Calculated properties

Calculations on HfTi5N6 in C2/m with r2SCAN yield a states at the Fermi level of 0.41 per eV per atom.
Calculations on ScAlB4 in Pbam with r2SCAN yield a states at the Fermi level of 0.16 per eV per atom.
Calculations on Ba3Sr2InAl5 in P-6m2 with r2SCAN yield a states at the Fermi level of 0.60 per eV per atom.
Calculations on Hf3Co2 in Immm with r2SCAN yield a states at the Fermi level of 0.96 per eV per atom.